Calculated properties

When Ba3SrTaNbO9 in P3m1 is calculated with HSE06 hybrid DFT (remark: doubtful: it includes the strain energy of another functional's geometry), the enthalpy of mixing ΔH_mix from the P-3m1 end members Ba₃SrTa₂O₉ and Ba₃SrNb₂O₉ is 0.013 meV/atom.